{"compound": "InAlP2", "space_group": "P-4m2", "system": "Rh on In's site", "method": "HSE06 hybrid DFT", "closest rhodium–phosphorus distance, charge state +2 [Å]": 2.28, "Rh displacement from the ideal lattice site, charge state +2 [Å]": 0.02, "closest rhodium–phosphorus distance, charge state +1 [Å]": 2.31, "Rh displacement from the ideal lattice site, charge state +1 [Å]": 0.02, "closest rhodium–phosphorus distance, charge state 0 [Å]": 2.32, "Rh displacement from the ideal lattice site, charge state 0 [Å]": 0.04}